Calculated properties

Within PW6B95-D3(BJ)//ωB97X-D3(BJ), the product complex of the gas-phase ligand exchange SiH(N(CH3)2)3 + Al(CH3)3 → Si(CH3)(N(CH3)2)3 + AlH(CH3)2 (singlet) (remark: not checked against measurements) is found to have an enthalpy at 298 K relative to the separated reactants of -98.3 kJ/mol.
an intermediate in the gas-phase ligand metathesis Al(C₂H₅)₃ + Al(CH₃)₃ → Al(C₂H₅)₂(CH₃) + Al(C₂H₅)(CH₃)₂ (singlet, with both the old and the new bonds) was studied in PW6B95-D3(BJ)//ωB97X-D3(BJ) (remark: not checked against measurements), where its enthalpy at 298 K relative to the separated reactants equals -96.9 kJ/mol.